Calculated properties

Crystal & Space group & Case & Functional & Theoretical lowest direct bandgap [eV] \\
\hline
BaSr$_{2}$Sn$_{3}$O$_{9}$ & P4/mmm, no. 123 & (001)-plane biaxial strain: -3% & DFT-PBEsol & 2.424 \\
NaNbS2 & P63/mmc & - & GW (G0W0@PBEsol) & 1.785 \\
ordered Sn$_{0.75}$Ge$_{0.25}$O$_{2}$ & Immm, no. 71 & - & HSE06@PBE & 2.783 \\
ordered AlSe$_{0.75}$S$_{0.25}$ & P3m1, no. 156 & - & r2SCAN+D3(BJ) & 2.725 \\